Computed values

orthorhombic Cd3Y in #63, DFT-r2SCAN optimised structure, c0 < a0 < b0 by r²SCAN + SOC -> ballistic conductance per area (across the (111) plane) 0.516 ×10¹⁵ S/m²
orthorhombic Tl11Cd2Cs5 in #38, at the r2SCAN equilibrium geometry, lattice constants ordered a < c < b by LAK -> ballistic conductance per area (across the (001) plane) 0.0331 ×10¹⁵ S/m², ballistic conductance per area (across the (100) plane) 0.215 ×10¹⁵ S/m², ballistic conductance per area (across the (010) plane) 0.0451 ×10¹⁵ S/m², ballistic conductance per area (across the (110) plane) 0.206 ×10¹⁵ S/m², ballistic conductance per area (across the (101) plane) 0.199 ×10¹⁵ S/m², ballistic conductance per area (across the (011) plane) 0.0374 ×10¹⁵ S/m²